Calculated properties

Calculations on trigonal InAl₃N₃P in P3m1, no. 156 with SevenNet-l3i5 (machine-learned potential) yield a formation enthalpy of -0.63 eV atom⁻¹.